SrP₂N₄ [P2₁, no. 4] by r²SCAN → atomic volume 12 Å³/atom
θ-tantalum mononitride [P-6m2, no. 187] by r2SCAN+rVV10 → computed band-gap energy 0.0 eV; vs experiment: TaN (ε, hexagonal B35): band gap = 0 eV (a metal, no gap)
MgF₂ (magnesium difluoride) [P-31m, no. 162] by r²SCAN → net magnetization 0.0 μ_B/atom
PdNiBa₃ [R3m, no. 160] by r2SCAN+rVV10 → net magnetization 0.1 μ_B/atom
YOF [P-3m1] by r2SCAN+rVV10 → net magnetization 0.0 μ_B/atom
TlK₃I₄ [Pm-3m, no. 221] by r2SCAN+rVV10 → net magnetization 0.0 μ_B/atom
Ga2CrO6 [P-31m] by r2SCAN+rVV10 → atomic volume 9 Å³/atom
AuNi₂Mg₃La₃(001) [Pnma, no. 62], nonmagnetic calculation by r²SCAN → surface formation energy 1.0 J m-2
Ca(OH)Cl [P63mc] by HSE → computed Eg^dir 6.98 eV
Pr4Zn2P2O5 [R-3m], face: (1 0 15) by a learned potential, on slabs that it relaxed and DFT didn't → weighted surface energy ⟨γ⟩ from the Wulff construction (slabs optimised with an ML potential, not with DFT) 0.94 J m-2, fractional contribution of the dominant facet family to the Wulff surface area, using MLFF-relaxed rather than DFT-relaxed slabs 42 %, equilibrium crystal shape (ECS) flatness (slabs relaxed by ML potential, not DFT) 1.83, elongation of the Wulff construction from slabs optimized with a machine learning interatomic potential but not with DFT 1, Wulff particle sphericity Ψ (surface slabs relaxed by a machine-learning force field, not DFT) 0.85
Ba4Sb2Te [I-42d] by r2SCAN+rVV10 → mass density 5.37 g cm⁻³, energy relative to the most stable decomposition products -50 meV atom⁻¹, cohesive energy 4.01 eV atom⁻¹
wurtzite magnesium telluride by r²SCAN → shear elastic modulus 13 GPa, tensile modulus 36 GPa
A15 Nb3Al [Pm-3n] by GGA-PBE → atomic volume 18 Å³/atom
PtZrSc [P4/nmm, no. 129] by r²SCAN → mass density 8.19 g cm⁻³, cohesive energy 5.93 eV atom⁻¹, total DOS at the Fermi energy 0.811 per eV per atom
CoFePr₂Si₆(101) [P4mm, no. 99], nonmagnetic calculation by r²SCAN → surface formation energy 1.6 J m-2
Ga₂Zr [I4/mmm, no. 139] by r²SCAN → bulk elastic modulus 106 GPa